Simulation summary

| crystal | space group | method | result |
|---|---|---|---|
| tetragonal La<sub>2</sub>NTe | #129 | r2SCAN+rVV10 | volume 26.3 Å³ per atom |
| tetragonal H<sub>4</sub>NbSc | #123 | r2SCAN | Bader partial charge averaged over Sc sites 1.64 e; Bader partial charge averaged over Nb sites 1.24 e; Bader partial charge averaged over H sites -0.72 e |
| monoclinic CsF<sub>6</sub>LiMo | #5 | r2SCAN+U shifted to the HSE06 gap | refractive index at 589 nm at 43° to the c axis 1.50; b-axis refractive index at 589 nm 1.51; index of refraction at 45° to the a-axis for a wavelength of 589 nm 1.53 |
| BaZr4S8 | R-3m | r2SCAN+rVV10 | real relative permittivity (n² − k²) at 633 nm 5.9; imaginary relative permittivity (2nk) at 633 nm 0.21 |
| tetragonal Au<sub>2</sub>CuGa | #123 | r2SCAN | ħω_p 7.99 eV; r.m.s. Fermi speed 11.8 ×10⁵ m/s; resistivity–mean free path product (ρλ) 9.27 ×10⁻¹⁶ Ω m²; minimum plasma frequency 7.58 eV; maximum plasma frequency 8.18 eV; product of bulk resistivity and mean free path (ρ<sub>0λ</sub>) along the optimal axis 8.92 ×10⁻¹⁶ Ω m² |
| tetragonal Al<sub>4</sub>Au<sub>3</sub>Ba<sub>2</sub>Sn | #115 | r2SCAN | electronic density of states at the Fermi level N(E<sub>F</sub>) 0.48 per eV per atom |
| cubic HfO<sub>6</sub>Sr<sub>2</sub>Tc | #225 | r2SCAN | effective mass of electrons 0.64 mₑ |
| orthorhombic AlZr<sub>5</sub> | #65 | r2SCAN | Zr–Zr nearest-neighbor distance 3.09 angstrom; minimum Zr–Al interatomic distance 3.10 angstrom |
| rhombohedral Ba<sub>3</sub>F<sub>3</sub>Se | #148 | r2SCAN+rVV10 shifted to the HSE06 gap | RI (long-wavelength limit) 2.27; optical permittivity ε<sub>opt</sub> 5.15; index of refraction at 589 nm 1.79; Δn (long-wavelength limit) 0.230; Δn(589 nm) 0.338; photon energy hν at the 1 per micron onset of direct absorption 1.03 eV |
| cubic Ca<sub>6</sub>FNSn<sub>2</sub> | #225 | r2SCAN | E_above_hull 0.0 meV per atom; E<sub>coh</sub> per atom 3.91 eV atom⁻¹; density ρ 3.63 g cm⁻³; ΔE<sub>f</sub> with SOC -1.442 eV atom⁻¹ |
| rhombohedral Co<sub>4</sub>GaTi<sub>3</sub> | #166 | r2SCAN | Ga 4p orbital occupancy per atom 2.8; occupied Ga 4p band centre relative to E<sub>F</sub> -3.50 eV |
| hexagonal O<sub>9</sub>Rb<sub>2</sub>Si<sub>4</sub> | #176 | r2SCAN | electric field gradient V<sub>zz</sub> at Rb 6.99 ×10²¹ V/m²; asymmetry parameter η of the Rb EFG tensor 0.00; magnitude of the Rb quadrupole coupling constant 22.6 MHz; frequency of the uppermost Rb NQR line 11.3 MHz |
| orthorhombic Cu<sub>2</sub>GeTe<sub>4</sub>Tl<sub>2</sub> | #42 | r2SCAN+rVV10 | minimum Cu–Te interatomic distance 2.56 angstrom; minimum Ge–Te interatomic distance 2.62 angstrom; minimum Tl–Cu interatomic distance 3.45 angstrom |
| tetragonal BaGaGeIr<sub>2</sub> | #107 | r2SCAN | magnitude of the Ga quadrupole coupling constant 24.9 MHz; frequency of the uppermost Ga NQR line 12.5 MHz; electric field gradient V<sub>zz</sub> at Ge 4.66 ×10²¹ V/m²; asymmetry parameter η of the Ge EFG tensor 0.00; magnitude of the Ge quadrupole coupling constant 22.1 MHz; frequency of the uppermost Ge NQR line 3.68 MHz |
| monoclinic La<sub>6</sub>Rh<sub>2</sub>Sn | #12 | r2SCAN | real relative permittivity (n² − k²) at 633 nm -2.5; imaginary relative permittivity (2nk) at 633 nm 22 |
| LiFe4CrO8 | C2/m | r2SCAN+U | Fe 3d orbital occupancy per atom 5.7; mean energy of the filled iron 3d states measured from the valence band edge -5.91 eV; Cr 3d orbital occupancy per atom 4.1; mean energy of the filled chromium 3d states measured from the valence band edge -2.22 eV; O 2p orbital occupancy per atom 5.2; mean energy of the filled oxygen 2p states measured from the valence band edge -3.38 eV |